First-principles data

## clean (111) surface of copper, reaction HfI4 → HfI3* + I* at a full inhibitor layer of 3-hexyne (bound by hexyne → C6H9* + ½ H2; 2.7 per nm²), less one molecule per cell,, surface cell area 1.48 nm²
r2SCAN+rVV10 results
remark: the inhibitors move aside, over an unknown barrier
Bader charge on the reacting Cu atom in the transition state: 0.07 e
Bader charge on the reacting Hf atom in the transition state: 1.95 e
Bader charge on the reacting I atom in the transition state: -0.40 e